orthorhombic BaVS3 (barium vanadium sulfide) (Cmc21, orthorhombic), (010) face, 5.7 Å film by HSE (remark: doubtful) → ionization energy 4.5 eV
CsSrCl3 (P4/mbm), (100) surface, 11.6 Å film by GGA-PBEsol → ionization energy 6.8 eV
tetragonal CdIn2GeAs4 (I-42m, tetragonal), (100) face, 6.0 Å film by HSE → ionization energy 5.2 eV
Ag3AuSe2 (R32), (10-10) surface, 4.2 Å film by MS-B86bl → ionization energy 5.1 eV
CaSn2Te3 (P-3m1), (11-20) surface, 8.9 Å film by DFT-LDA → ionization energy 4.8 eV
monoclinic AgBi2S3Cl (P21/m, monoclinic), (010) face, 9.9 Å film by GGA-PBEsol → ionization energy 5.2 eV
tetragonal PdTl2Br2Cl4 (I4/mmm, tetragonal), (100) face, 6.9 Å film by SG4 → ionization energy 6.8 eV
monoclinic RhNbO4 (P2/c, monoclinic), (001) face, 12.8 Å film by GGA-PBEsol → ionization energy 5.8 eV
In2Po5, 2D sheet by GGA-PBEsol → ionization energy 4.6 eV
monoclinic Pb2HgS3 (C2/m, monoclinic), (100) face, 12.0 Å film by GGA-PBEsol → ionization energy 4.6 eV
SrAlSiH (P3m1), (11-20) surface, 12.6 Å film by HSEsol → ionization energy 4.4 eV
monoclinic SrAuSbTe3 (P21/m, monoclinic), (010) face, 8.8 Å film by HSE12 → ionization energy 5.1 eV
tetragonal ZnAs2 (zinc diarsenide) (P43212, tetragonal), (001) face, 9.7 Å film by DFT-LDA → ionization energy 5.0 eV
Sr2Zn3O5, slab cut parallel to the (010) plane, about 8 Å thick (on the ordered crystal's own axes) by HSE → ionization energy 5.2 eV
cubic RhAsS (P213, cubic), (110) face, 8.1 Å film by GGA-PBEsol → ionization energy 4.5 eV
monoclinic GeSi5 (P2/c, monoclinic), (001) face, 16.4 Å film, hydrogen-capped by HSE (remark: doubtful: the cell's symmetry or starting geometry may have kept it from a lower structure) → ionization energy 5.1 eV